First-principles data

## calcium ferrite-type MgAl$_2$O$_4$
DFT (r2SCAN) results
mass that the first step takes up from ice: 25.3 %